outward hopping of atomic O at the Rh(111) facet, 1.8 O atoms/nm², from its most stable site 2.15 to 4.3 Å deep to that up to 2.15 Å deep / RPBE on rescaled rev-vdW-DF2 geometries / overall classical barrier height (ZPE excluded) 1.66 eV